DFT results

* GeSi4C5 in I-4, on the lattice of SnSi4C5: AM05 theoretical smallest direct gap 1.985 eV
* Hf3Se5S, sheet, +0.8% biaxial strain in its plane: GGA-PBE CBM depth below vacuum 4.93 eV